PBEsol ΔSCF on r²SCAN+rVV10 geometries run on clean (110)-oriented NiAl surface, C atom (in a molecule with no bond to the surface; bonded to 3 C and Ru; one of 2 alike) of intact adsorbed Ru(EtCp)2, coverage 1.08 per nm² (remark: its lab check passed, but had no case like this; the hole is probably overscreened in this small cell) finished: core-level C 1s binding energy (from the Fermi level, calibrated to one measured line) = 284.81 eV
rev-vdW-DF2 run on CH3C(CH3)NH on Si-terminated Mo3Si(110) (remark: this method missed its lab check on binding energies) finished: harmonic free energy of adsorption at 10 Pa (200 °C) = 0.05 eV, harmonic free energy of adsorption at 10 Pa (300 °C) = 0.34 eV, harmonic free energy of adsorption at 10 Pa (400 °C) = 0.63 eV
PBE0-D3(BJ)//ωB97X-D3(BJ) run on RhHCl → RhH + Cl (gas phase) (remark: not checked against measurements) finished: bond dissociation energy at 0 K = 3.16 eV
r2SCAN run on β-Si3N4 (space group P63/m), As on N's site, on the N site with 3 Si neighbours at a mean 1.73 Å, net spin 0 μB at charge +2 and 1 μB at charge +1 (remark: one charge is never the lowest (negative U); such values missed their lab check) finished: relaxation energy (charge +2, from the geometry of charge +1) = 1.08 eV, Huang Rhys factor (charge +2, from the geometry of charge +1) = 26, effective phonon energy (charge +2, along the +2/+1 configuration coordinate) = 36 meV, relaxation energy (charge +1, from the geometry of charge +2) = 1.77 eV, Huang Rhys factor (charge +1, from the geometry of charge +2) = 67, effective phonon energy (charge +1, along the +2/+1 configuration coordinate) = 24 meV
r2SCAN run on InGaZnO4 in the amorphous state, O atom (bonded to 2 In, 1 Ga and 1 Zn; 3.91 Å from the defect) at interstitial H (charge -1; as a hydroxyl; nearest metals Ga at 2.5 Å, In at 2.6 Å, Zn at 2.8 Å, Zn at 2.9 Å and In at 3.1 Å) (remark: not checked against measurements; a learned potential made the glass; it may ionize in a larger cell; metals trap two of the electrons, and in HSE06 such forms are almost never as stable as charge +1; without the cell's charged background, about 0.2 eV higher per unit of positive charge; with the core hole its sign may differ) finished: initial-state O 1s binding-energy shift (relative to its element's mean in the defect-free film) = 0.60 eV, initial-state O 1s binding-energy shift (relative to the same atom without the defect) = 0.01 eV
PBEsol run on wurtzite AlN with Zn on 8.33% of the cation sites and Hf on 8.33% of the cation sites, (0001) film at +3% biaxial strain, one quasi-random Al40Zn4Hf4N48 cell (remark: the same calculation in r2SCAN+rVV10 missed its lab check) finished: electromechanical coupling kt² = 22.4 %
transition-state theory on HSE06-D3(BJ)//r²SCAN+rVV10 run on clean stepped Si(001)-2×1 with rebonded SB steps, reaction Si2H6(g) → Si2H5* + H* (dissociative adsorption) at two neighbouring rebonded atoms at a step's foot (bare Si and bare Si), 4.73 nm² cell (remark: r2SCAN+rVV10 missed its lab check on barriers; other bonds change too; the steps were kept buckled, though a level form with spins is lower in some methods) finished: log10 of the rate constant of crossing the barrier in s⁻¹ (from the adsorbed state, 400 °C) = 10.6, log10 of the rate constant of crossing the barrier in s⁻¹ (from the adsorbed state, 600 °C) = 11.0, log10 of the rate constant of crossing the barrier in s⁻¹ (from the adsorbed state, 800 °C) = 11.2, log10 of the rate constant of crossing the barrier in s⁻¹ (from the adsorbed state, 1000 °C) = 11.3
rev-vdW-DF2 run on TiI3 adsorbed on Si-terminated C54-TiSi2(111) finished: shortest bond from adsorbate Ti to surface Ti = 2.67 Å, shortest bond from adsorbate Ti to surface Si = 2.69 Å, shortest bond from adsorbate I to surface Ti = 3.08 Å, shortest bond from adsorbate I to surface Si = 2.90 Å, longest Ti-I bond length within the adsorbate = 2.90 Å
r2SCAN run on non-polar orthorhombic (Pbcn) HfO2 with Ta on 12.5% of the cation sites and N on 6.25% of the anion sites, stress-free, one quasi-random Hf28Ta4O60N4 cell (remark: not checked against measurements) finished: shortest edge of the pseudocubic cell = 4.889 Å, middle edge of the pseudocubic cell = 5.203 Å, longest edge of the pseudocubic cell = 5.737 Å
HSE06 run on wurtzite GaN (space group P63mc, #186), Si on the N site (SiN), charge 0, spin 1/2, about C1 symmetry, nucleus: Si with 4 Ga at 2.22 to 2.31 Å, part of the defect and with the most spin (remark: the isotropic part lacks core polarization) finished: principal ²⁹Si hyperfine value (smallest in size) = 59.8 MHz, principal ²⁹Si hyperfine value (middle in size) = 60.4 MHz, principal ²⁹Si hyperfine value (largest in size) = -125 MHz
r²SCAN with HSE06 band edges run on alpha-Ga2O3, Na at an interstitial site (Na_i) (remark: a lower state may be missing) finished: highest stable charge = 1 e, lowest stable charge = 0.00 e
r²SCAN-D4/SMD//B3LYP-D4 with no outer waters run on aqueous conversion of [Co(C3H6NO2)(H2O)4]⁺ (octahedral, quartet, ligand bound by 1 amine N and 1 carboxyl O) to [Co(C3H6NO2)(H2O)3]⁺ (trigonal bipyramidal, quartet, ligand bound by 1 amine N and 1 carboxyl O), balanced by liquid water; ligand, in any protonation state: L-alaninate (remark: not checked against measurements) finished: standard Gibbs energy change at 25 °C = 18.6 kJ/mol